Calculated properties

[LDA] IrCu₃Al₈ [P422] (remark: doubtful: the cell and its end members may not have kept one structure): energy of mixing from Al2Cu and Al2Ir in the I4/mcm structure = -2.029 meV/atom